First-principles data

As measured, bulk Ga2O3 (β, C2/m) has an optical gap of 4.7 eV (single crystal, (100) face, UV transmission).
Task: estimate the HSE06@PBE result for the monoclinic Ga$_2$O$_3$(100) surface (slab thickness = 17.9 Å).
Answer: calculated band gap E$_g$ 3.98 eV

Task: estimate the r2SCAN result for the BaH$_2$(001) surface in Pnma, orthorhombic (slab thickness = 11.6 Å).
Answer: conduction band minimum below the vacuum level 0.83 eV

Task: estimate the r2SCAN+D3(BJ) result for the point defect $\mathrm{Si_{Ga}}$ in ordered In$_{0.75}$Ga$_{0.25}$Se$_{0.75}$S$_{0.25}$ in P3m1, trigonal (1 out of 4) (remark: doubtful: it includes the strain energy of another functional's geometry).
Answer: energy of substitution 1.90 eV

Q: What does PBEsol give for the point defect $\mathrm{Se_{As}}$ in K$_2$GeAs$_2$ in C2/c, monoclinic (1 out of 12)?
A: The net spin magnetisation per cell is 0.920 Bohr magnetons and the maximum local spin moment is 0.155 Bohr magnetons.